DFT results

Calculations on orthorhombic Ga2TiO5 in No. 63 with DFT-r2SCAN yield an atomic volume of 11.1 A^3/atom.
Calculations on trigonal ScRh3Al2 in No. 164 with DFT-r2SCAN yield a net spin moment of 0.00 Bohr magnetons per atom.
Calculations on the (111) face of cubic Au2Bi in No. 227 with DFT-r2SCAN yield a γ_surf of 0.64 J/m^2.
Calculations on orthorhombic Al2Te2Se in No. 44 with DFT-r2SCAN yield an electronic contribution to the dielectric constant from r2SCAN of 6.25.
Calculations on orthorhombic MgHg2Se3 in No. 36 (light: lamp, lifetime: 1, gap: HSE06, bands: semilocal) with HSE06, with r2SCAN's spin-orbit correction yield a calculated band-gap energy (E_g) in the PV cell of 1.00 eV.
Calculations on BaAl4S7 in Pmn21 with r2SCAN+rVV10 yield a volumetric mass density of 2.89 g/cm3, an energy relative to competing phases of 1 meV/atom and an energy of cohesion of 4.77 eV/atom.
Calculations on orthorhombic SrFeSbO5 in No. 55 with r2SCAN+U yield an atomic volume of 13.2 A^3/atom.
Calculations on trigonal Tl2SnSb2Se6 in No. 147 with r2SCAN+rVV10 yield an atomic volume of 29.9 A^3/atom.
With r2SCAN+U, we obtain for monoclinic Fe2O(PO4) in No. 15 an E_form of -2.08 eV/atom.
As measured, Al(OH)3 (phase not stated) has a bulk modulus of 49 GPa. Calculations on gibbsite Al(OH)3 with r2SCAN+rVV10 yield a bulk modulus K of 64 GPa.
With DFT-r2SCAN, we obtain for V9O22 in P21/m an E_form of -2.46 eV/atom.
Calculations on monoclinic Rb2TeSe4 in No. 12 with diffusion Monte Carlo on cohesion (with LDA's fixed nodes, against r2SCAN+rVV10) yield a cohesive energy correction ΔE_coh from diffusion quantum Monte Carlo of -0.12 eV/atom.
With DFT-r2SCAN, we obtain for the (100) surface of SrNiPdBi2 in P21/m (no spin) a workfunction of 3.84 eV.
With DFT-r2SCAN, we obtain for sulvanite Cu3VS4 an E_form of -0.72 eV/atom.
Calculations on Li2SrCl4 in I-4 with DFT-r2SCAN yield a volumetric mass density of 2.49 g/cm3, an energy relative to competing phases of 65 meV/atom and an energy of cohesion of 3.79 eV/atom.
With DD-r2SCANH with spin-orbit coupling, we obtain for ZnBe2Te3 in Cc a smallest vertical gap relative to the band gap E_g, both from DD-r2SCANH of 0.51 eV.